Mo (space group Im-3m), kink in the [1-11]-oriented step on the (110) surface, unreconstructed, from the vicinal (17 14 -5) and (15 10 -3) surfaces with kinks 11.7 and 9.9 Å apart and terraces 9.1 and 8.7 Å wide, mean of its two sorts of kink; r2SCAN+rVV10 on rescaled PBEsol geometries (remark: this method missed its lab check); inverse linear density of thermal kinks estimated at 25 °C with no kink–kink interaction 51000 nm; inverse linear density of thermal kinks estimated at 200 °C with no kink–kink interaction 440 nm